Calculated properties

According to DFT (r2SCAN), an O vacancy with added S near the interface of amorphous SiO2 on amorphous InGaZnO4 (model 2) (0.5 Å into the amorphous InGaZnO4 from interface 1) (remark: one site in one model; a metastable level in HSE06; the glass itself may hold the carrier; includes a wider rearrangement of the stack; the same calculation in HSE06 missed its lab check) has an Et − Ev (+2/+1), a-InGaZnO4 of 0.95 eV and an Et − Ev (+1/0), a-InGaZnO4 of 0.01 eV.
At the DFT (r2SCAN) level, defect complex of an oxygen vacancy and an added sulfur atom near the a-Al2O3/a-InGaZnO4 heterointerface (0.4 Å into the amorphous Al2O3 from interface 2) (remark: one site in one model; one charge is only metastable; the glass itself may hold the carrier; includes a wider rearrangement of the stack; the same calculation in HSE06 missed its lab check) shows an Et − Ev (+2/0), a-InGaZnO4 of 1.72 eV.